Simulation summary

r2SCAN's bands fitted to HSE06's (with spin-orbit coupling) run on GaZn2CuTe4 (space group I-42m) finished: band gap of the bands used, in HSE06 with spin-orbit coupling = 1.45 eV
r2SCAN's bands fitted to HSE06's (with spin-orbit coupling) run on CuHg2AlTe4 (space group I-4), temperature: 600, bands: hse06, carriers: electrons, doping: 19 finished: band gap of the bands used, in HSE06 with spin-orbit coupling = 0.80 eV
r2SCAN's bands fitted to HSE06's (with spin-orbit coupling) run on WIn6O12 (space group R-3) finished: band gap of the bands used, in HSE06 with spin-orbit coupling = 3.69 eV
r2SCAN's bands fitted to HSE06's (with spin-orbit coupling) run on Ga2SiSe (space group I-42d) finished: band gap of the bands used, in HSE06 with spin-orbit coupling = 1.68 eV